First-principles data

formula  symmetry  method  ΔH_f [eV/atom]
Mn4Al3Si5  P4mm, #99  GGA-PBEsol  -0.4